Benchmark for ZrNi2Al5 (I4/mmm)

Lattice constant a. Calculations give 3.996 Å with r2SCAN meta-GGA. Experiment gives 4.01 Å (tetragonal) and 4.023 Å (tetragonal).

Lattice constant c. Calculations give 14.47 Å with r2SCAN meta-GGA. Experiment gives 14.41 Å (tetragonal) and 14.44 Å (tetragonal).